barium strontium cadmium fluoride (BaSrCd2F8) (space group I-4) by DFT-r2SCAN -> electron density-of-states effective mass 0.55 m0, effective density of states at the conduction band edge at room temperature 1e+19 per cm³, energy separation between the two lowest conduction bands 3.16 eV, mh* 11 m0, DOS effective mass m*_DOS (holes) 12 m0, VB effective density of states at room temperature 1e+21 per cm³
ErOBr (space group P4/nmm) by r2SCAN+rVV10 -> electron density-of-states effective mass 0.61 m0, effective density of states at the conduction band edge at room temperature 1.2e+19 per cm³, energy separation between the two lowest conduction bands 0.34 eV, mh* 1.6 m0, DOS effective mass m*_DOS (holes) 1.7 m0, VB effective density of states at room temperature 5.7e+19 per cm³
lanthanum zinc palladium oxide (La2ZnPdO6) (space group R-3) by DFT-r2SCAN -> electron density-of-states effective mass 3.1 m0, effective density of states at the conduction band edge at room temperature 1.4e+20 per cm³, energy separation between the two lowest conduction bands 1.12 eV, mh* 3.0 m0, DOS effective mass m*_DOS (holes) 6.1 m0, VB effective density of states at room temperature 3.8e+20 per cm³
barium copper fluoride (BaCu2F8) (space group C2) by DFT-r2SCAN -> electron density-of-states effective mass 17 m0, effective density of states at the conduction band edge at room temperature 1.7e+21 per cm³, energy separation between the two lowest conduction bands 0.01 eV, mh* 11 m0, DOS effective mass m*_DOS (holes) 25 m0, VB effective density of states at room temperature 3.2e+21 per cm³
CuP3O8 (space group C2/m) by DFT-r2SCAN -> electron density-of-states effective mass 0.67 m0, effective density of states at the conduction band edge at room temperature 1.4e+19 per cm³, energy separation between the two lowest conduction bands 1.73 eV, mh* 18 m0, DOS effective mass m*_DOS (holes) 21 m0, VB effective density of states at room temperature 2.5e+21 per cm³
FeTi(PO4)2 (space group P21/m) by r2SCAN+U -> electron density-of-states effective mass 14 m0, effective density of states at the conduction band edge at room temperature 1.3e+21 per cm³, energy distance to the next-lowest conduction band with the same spin orientation 0.00 eV, DOS effective mass m*_DOS (holes) 23 m0, VB effective density of states at room temperature 2.7e+21 per cm³, spacing between the uppermost valence band and the next one of like spin 0.00 eV
rubidium lithium lead oxide (RbLiPbO2) (space group C2/m) by r2SCAN+rVV10 -> electron density-of-states effective mass 1.2 m0, effective density of states at the conduction band edge at room temperature 3.2e+19 per cm³, energy separation between the two lowest conduction bands 0.25 eV, mh* 2.1 m0, DOS effective mass m*_DOS (holes) 4.8 m0, VB effective density of states at room temperature 2.6e+20 per cm³
CaMn3O(PO4)3 (space group P21/m) by r2SCAN+U -> electron density-of-states effective mass 2.5 m0, effective density of states at the conduction band edge at room temperature 9.8e+19 per cm³, energy distance to the next-lowest conduction band with the same spin orientation 0.15 eV, energy offset to the CBM of the other spin channel 2.43 eV, mh* 5.3 m0, DOS effective mass m*_DOS (holes) 3.4 m0
rubidium chromium rhodium oxide (RbCr2RhO8) (space group C2/m) by DFT-r2SCAN -> electron density-of-states effective mass 3.2 m0, effective density of states at the conduction band edge at room temperature 1.5e+20 per cm³, energy separation between the two lowest conduction bands 0.42 eV, mh* 2.6 m0, DOS effective mass m*_DOS (holes) 10 m0, VB effective density of states at room temperature 7.9e+20 per cm³
β-CuB4O7 by DFT-r2SCAN -> electron density-of-states effective mass 9.0 m0, effective density of states at the conduction band edge at room temperature 6.8e+20 per cm³, energy distance to the next-lowest conduction band with the same spin orientation 0.07 eV, mh* 8.6 m0, DOS effective mass m*_DOS (holes) 10 m0, VB effective density of states at room temperature 8.4e+20 per cm³
BaSc2(P2O7)2 (space group P-1) by DFT-r2SCAN -> electron density-of-states effective mass 11 m0, effective density of states at the conduction band edge at room temperature 8.9e+20 per cm³, energy separation between the two lowest conduction bands 0.00 eV, mh* 7.8 m0, DOS effective mass m*_DOS (holes) 9.9 m0, VB effective density of states at room temperature 7.8e+20 per cm³
Ba2CaRhO6 (space group Fm-3m) by DFT-r2SCAN -> electron density-of-states effective mass 1.1 m0, effective density of states at the conduction band edge at room temperature 3.1e+19 per cm³, energy distance to the next-lowest conduction band with the same spin orientation 0.45 eV, mh* 2.4 m0, DOS effective mass m*_DOS (holes) 4.0 m0, VB effective density of states at room temperature 2e+20 per cm³